amorphous InGaZnO4 (a-InGaZnO4), O atom (bonded to 1 In and 3 Zn; 2.53 Å from the defect) at interstitial H (charge +1; as a hydroxyl; nearest metals Zn at 2.4 Å, Zn at 2.5 Å, Zn at 2.5 Å, In at 2.7 Å and Ga at 2.9 Å) | r²SCAN (remark: such values missed their lab check; a learned potential made the glass) | quadrupole coupling C_Q of ¹⁷O: 2.86 MHz | field-gradient asymmetry η: 0.57
amorphous In-Ga-Zn-O (In:Ga:Zn = 3:1:2), O atom (bonded to 1 In, 1 Ga and 1 Zn at 1.85 to 2.16 Å), quenched sample no. 7, free of defects | r2SCAN with semicore states (remark: such values missed their lab check; a learned potential made the glass) | quadrupole coupling C_Q of ¹⁷O: 4.52 MHz